Calculated properties

crystal  space group  system  functional  computed electronic band gap [eV]
rubidium potassium rhenium arsenide (RbKRe4As4)  C2/m, #12  +1.5% biaxial strain in the (010) plane, other dimensions held  DFT (PBE)  0.00
titanium tungsten nitride (TiWN)  P3m1, #156  +3% uniaxial strain along [0001]  revPBE  0.00